Calculated properties

Compound	Symmetry	System	Theory	Result
Sc$_3$Se$_2$S$_2$	C2/m, No. 12	+2% biaxial strain in the (001) plane	r2SCAN+SOC	density of states within about 0.2 eV of the Fermi energy 0.311 states/eV per atom
TiHf$_2$Se$_6$	R$\bar{3}$, No. 148	+1.5% biaxial strain in the (0001) plane	r2SCAN+D3(BJ)	strain perpendicular to the (0001) plane -0.725 %
TaAg$_3$SSe$_3$	R3m, No. 160	-2.25% biaxial strain in the (0001) plane	HSE06+BSE	lowest direct exciton binding energy 0.587 eV; lowest optically allowed excitonic transition energy 2.519 eV
trigonal Ge6SSeTe4	P3m1, #156	-3% equibiaxial strain in (0001), other strain components zero	r2SCAN+rVV10	elastic strain energy 19.54 meV/atom; avg. in-plane stress (+ = tension) -4.178 GPa